Simulation summary

Task: estimate the PET-OMat-S (machine-learned potential) result for BiLi2SbO6 (No. 83).
Answer: average volume per atom 12.5 A^3/atom